Calculated properties

CuCa3Ba (Pm-3m, no. 221); r2SCAN meta-GGA; C11 42.7 GPa; C12 8.7 GPa; C44 11.3 GPa
MgTa3Ru4 (Pmmm); r2SCAN meta-GGA; C11 376 GPa; C12 173 GPa; C13 177 GPa; C22 360 GPa; C23 159 GPa; C33 383 GPa
Mo3Fe8Ru (P3m1); r2SCAN meta-GGA; C11 317 GPa; C12 123 GPa; C13 126 GPa; C33 318 GPa; C44 79.2 GPa; C14 0.6 GPa
SrBa2Te3 (Immm, no. 71); r2SCAN+rVV10; C44 12.8 GPa; C55 36.1 GPa; C66 12.9 GPa